First-principles data

r2SCAN+rVV10 on rev-vdW-DF2 geometries gives an ordered monolayer of the carboxylic acid C3H6O2 (R-COOH → RCOO* + ½ H2, R = ethyl) on unmodified platinum (111) (Γ = 3.75 molecules nm⁻², 1/cell) (remark: this kind of calculation missed its lab check; such changes were mostly too negative) a ΔWF upon coating of -1.92 eV.
rev-vdW-DF2 predicts that atomic H on mixed-terminated (Ni/Si) NiSi(111) precovered with 1.7 CH2CHCH2 species per nm² (periodic surface cell of 1.16 square nanometres) has a shortest H-Si distance (adsorbate H, surface Si) of 1.51 Å.